{"compound": "SiH3(NMe2) adsorbed on 4H-SiC(0001), with one OH on each top Si atom", "system": "coverage 1.02 per nm², intact", "method": "ωB97M-V//r2SCAN+rVV10", "remark": "not checked against measurements; an idealized termination", "adsorption energy (negative if bound) [eV]": -0.57}
{"compound": "H2O adsorbed on Si(100)-(2×1) with one NH2 and one H per dimer, all NH2 on the same side of the row", "system": "not dissociated, surface concentration 0.85E14 cm-2", "method": "RPBE-D3//r2SCAN+rVV10", "remark": "not checked against measurements", "adsorption energy (negative if bound) [eV]": -0.46}
{"compound": "MoCl5 on the Si-terminated (110) surface of Mo3Si precovered with 5.2 I/nm²", "system": "lateral cell area: 1.35 nm²", "method": "r2SCAN+rVV10//rev-vdW-DF2", "remark": "the same calculation in rev-vdW-DF2 missed its lab check on clean surfaces; an adsorbed state may be short-lived", "adsorption energy (negative if bound) [eV]": -2.04}
{"compound": "EtCOOH adsorbed on bare α-MoO3(010)", "system": "coverage 0.77 per nm², intact", "method": "rev-vdW-DF2//r2SCAN+rVV10", "adsorption energy (negative if bound) [eV]": -0.43}
{"compound": "TMIn precursor adsorbed on a bare (110)-oriented GaAs substrate", "system": "not dissociated, surface concentration 0.74E14 cm-2", "method": "r2SCAN+rVV10", "remark": "this method missed its lab check; partly dissociated, with a bond stretched by over 18%; at best metastable, as a reacted form is lower in r2SCAN+rVV10", "adsorption energy (negative if bound) [eV]": -1.52}
{"compound": "N2 adsorbed on the amorphous Al2O3 surface carrying 7.2 OH per square nanometre", "system": "not dissociated, surface concentration 0.90E14 cm-2", "method": "RPBE-D3//r2SCAN+rVV10", "remark": "not checked against measurements; one small patch, and a learned potential made the glass; the surface is metastable, as it has a lower form", "adsorption energy (negative if bound) [eV]": -0.15}
{"compound": "HCHO on α-cristobalite SiO2(101) with 4.9 single silanols per nm²", "system": "not dissociated, surface concentration 0.61E14 cm-2", "method": "rev-vdW-DF2//r2SCAN+rVV10", "remark": "the same calculation in r2SCAN+rVV10 missed its lab check; at best metastable, as a reacted form is lower in r2SCAN+rVV10", "adsorption energy (negative if bound) [eV]": -0.52}
{"compound": "ZrCp(NMe2)3 adsorbed on bare Cu2O(111)", "system": "not dissociated, surface concentration 0.81E14 cm-2", "method": "ωB97M-V//r2SCAN+rVV10", "remark": "not checked against measurements; partly dissociated, with a bond stretched by over 18%; distant slab atoms move, so it may depend on the cell's size; the surface is metastable, as it has a lower form", "adsorption energy (negative if bound) [eV]": -3.36}
{"compound": "SiCl2F2 on the Si-terminated IrSi(011) surface (axes b < a < c)", "method": "r2SCAN+rVV10//rev-vdW-DF2", "remark": "the same calculation in rev-vdW-DF2 missed its lab check", "adsorption energy (negative if bound) [eV]": -0.46, "formation energy (against HF(g), SiH4(g), HCl(g) and H2(g)) [eV]": -4.88}
{"compound": "ZnMe2 adsorbed on hydroxylated monoclinic ZrO2(-111), with 4.5 bridging OH per nm²", "system": "not dissociated, surface concentration 0.75E14 cm-2", "method": "HSE06-D3//r2SCAN+rVV10", "remark": "not checked against measurements; a bond of the surface opens", "adsorption energy (negative if bound) [eV]": -1.48}
{"compound": "H2S adsorbed on bare zinc-blende ZnS(110)", "system": "not dissociated, surface concentration 0.82E14 cm-2", "method": "r2SCAN+rVV10", "remark": "this method missed its lab check", "adsorption energy (negative if bound) [eV]": -0.84}
{"compound": "F* on Si-terminated NbSi2(10-12) (* = surface-bound atom)", "method": "rev-vdW-DF2", "remark": "this method missed its lab check", "adsorption energy (negative if bound) [eV]": -5.16, "formation energy (against HF(g) and H2(g)) [eV]": -1.26}
{"compound": "CF2/Al(111), clean surface", "system": "not dissociated, surface concentration 0.91E14 cm-2", "method": "r2SCAN+rVV10", "remark": "this method missed its lab check; at best metastable, as a reacted form is lower in r2SCAN+rVV10", "adsorption energy (negative if bound) [eV]": -1.68}
{"compound": "TaCl5 adsorbed on β-Si3N4(0001) with 6.0 F and 6.0 NH per nm²", "system": "coverage 0.67 per nm², intact", "method": "ωB97M-V//r2SCAN+rVV10", "remark": "not checked against measurements", "adsorption energy (negative if bound) [eV]": -0.83}
{"compound": "cyclo[CH2CH2CH2CH2CH2] adsorbed on Al-terminated γ-TiAl(110)", "method": "optB88-vdW//rev-vdW-DF2", "remark": "the same calculation in rev-vdW-DF2 missed its lab check", "adsorption energy (negative if bound) [eV]": -0.44, "formation energy (against CH4(g) and H2(g)) [eV]": 3.03}
{"compound": "CH2CHNCH2 adsorbed on the Si-terminated NiSi2(111) surface", "method": "r2SCAN+rVV10//rev-vdW-DF2", "remark": "the same calculation in rev-vdW-DF2 missed its lab check", "adsorption energy (negative if bound) [eV]": -2.26, "formation energy (against CH4(g), NH3(g) and H2(g)) [eV]": 3.37}